Calculated properties

Formula  Space group  Case  Method  Remark  Ionization energy [eV]
In2TeSe  R3m  sheet, 1 layer  PBE+D3  doubtful  5.59
(11-20)-oriented CdMgSTe surface  P3m1  6.5 Å film  HSE06@PBE  -  6.30
SiGe  C2/c  (100) surface, 9.6 Å film, hydrogen-capped  AM05  -  4.50
SSeW  Cm  atomically thin sheet, 1 layer  LAK  doubtful  5.95
(001)-oriented scheelite-type INaO4 surface  I41/a  8.8 Å film  PBE0@PBE  -  9.97
SSeZr  P-3m1  atomically thin sheet, 3 layers  rev-vdW-DF2  -  5.95
Sn2SiGe3  Cm  (010) surface, 8.4 Å film, hydrogen-capped  PBE+D3(BJ)  -  4.64
(010)-oriented N3Sc2Y surface  C2/m  9.9 Å film  RPBE  -  2.36
(11-20)-oriented AlAs2B surface  R3m  7.4 Å film  PBE0@PBE  -  5.81
(11-20)-oriented CdSnTe2 surface  R-3m  8.7 Å film  WC  -  4.38
GaIn2SSe2  Cm  atomically thin sheet, 1 layer  PBE+D3  doubtful  5.82
Cl2Cu2P2W  -  niobium on the tungsten site in a sheet, 1 in 4  PBEsol  doubtful  4.40